Interstitial Fe in BN (space group F-43m) was studied in r2SCAN meta-GGA, where its nearest-neighbour Fe–B distance, charge state +2 equals 1.81 angstrom, its nearest-neighbour Fe–B distance, charge state +1 equals 1.78 angstrom, its nearest-neighbour Fe–B distance, charge state 0 equals 1.78 angstrom and its nearest-neighbour Fe–N distance, charge state -1 equals 1.70 angstrom.